Ti2Co3Ir (R-3m); DFT-PBEsol (remark: doubtful: the cell and its end members may not have kept one structure); energy of mixing from TiCo2 and TiIr2 in the Fd-3m structure -62.44 meV/atom